{"compound": "substrate-free ZrO2 film 6 cation layers thick, cut parallel to the (111) plane of the monoclinic P21/c crystal", "system": "zero adsorbate coverage", "method": "r²SCAN+rVV10", "remark": "not checked against measurements", "cation-plane spacing d(1–2), numbered from the outermost plane, mean of top and bottom [Å]": 2.833, "cation-plane spacing d(2–3), numbered from the outermost plane, mean of top and bottom [Å]": 2.845, "cation-plane spacing d(3–4), numbered from the outermost plane, mean of top and bottom [Å]": 2.844}